Calculated properties

## clean W(110) surface, surface W atom (bonded to 10 W, and to C of the adsorbate; level with the adsorbate-free surface's top heavy atom) beside intact adsorbed aniline, adsorbed at a surface density of 0.88 × 10¹⁴ per cm²
r²SCAN+rVV10 results
smallest bonded W–W distance: 2.68 Å
longest W–W bond length: 3.18 Å
bond length between surface W and adsorbate C: 2.44 Å